Computed values

Calculations on the W primary knock-on atom (PKA) in WSe₂ (2H, bonded to 6 Se, 150-atom periodic cell, 0 K, lattice optimised with r2SCAN+rVV10, PKA direction about 3° off a bond, pointed at that neighbour, 3° from the closest bond, 131° off the c axis, path 0.1 Å from the Se atom lying 2.5 Å ahead) with r2SCAN molecular dynamics yield a highest kinetic energy reached by any atom except the primary knock-on atom after a recoil of 6.91 eV of 3.1 eV, a highest kinetic energy reached by any atom except the primary knock-on atom after a recoil of 9.95 eV of 4.9 eV, a highest kinetic energy reached by any atom except the primary knock-on atom after a recoil of 11.9 eV of 6.1 eV, a highest kinetic energy reached by any atom except the primary knock-on atom after a recoil of 14.3 eV of 7.6 eV, a highest kinetic energy reached by any atom except the primary knock-on atom after a recoil of 15.7 eV of 8.5 eV and a highest kinetic energy reached by any atom except the primary knock-on atom after a recoil of 17.2 eV of 9.6 eV.
Calculations on the F primary knock-on atom (PKA) in AlF₃ (α-AlF₃ structure, struck atom bonded to 2 Al, 176-atom cell, T = 0 K, recoil about 3° from one bond vector, aimed at that neighbour, 3° off the nearest bond vector, 124° to the c axis, passing 0.1 Å from the Al atom 1.8 Å ahead) with r2SCAN molecular dynamics (remark: the pseudopotentials are a few % off in the closest collision) yield a highest kinetic energy reached by any atom except the primary knock-on atom after a recoil of 51.4 eV of 37.7 eV and a highest kinetic energy reached by any atom except the primary knock-on atom after a recoil of 56.3 eV of 41.5 eV.
Calculations on the Ga primary knock-on atom (PKA) in GaN (P6₃mc, No. 186) (WZ, PKA coordinated by 4 N, 192 atoms, 0 K, [0.91 -0.22 -0.69 -1] recoil, 48° to a PKA→bonded neighbor vector, impact parameter b = 0.9 Å for N 4.5 Å downrange) with r2SCAN molecular dynamics yield a highest kinetic energy reached by any atom except the primary knock-on atom after a recoil of 29.7 eV of 4.8 eV.